Simulation summary

silver vanadium fluoride (AgVF6) (C2/m, No. 12)
functional: PBEsol
lowest Γ-point phonon frequency excluding acoustic modes (imaginary reported as negative): -35.04 cm-1

Ir3Ni intermetallic (P-6m2, No. 187), neutral vacancy on the iridium sublattice (V_Ir) (next to 12 Ir), supercell size: 36 atoms, chemical potential limit: Ir-rich
functional: vdW-DF2
remark: doubtful: it includes the strain energy of another functional's geometry
E_f: -1.11 eV

MgAuAg3 (Cmcm), (110) surface, 7.9 Å film
functional: r2SCAN
remark: doubtful: the k-mesh, or the interpolation on it, may be too coarse
workfunction: 4.05 eV

Cs2Pb2STe2 (C2/m, No. 12), (010) slab, film thickness 7.9 Å
functional: PBEsol
surface energy σ: 0.19 J m⁻²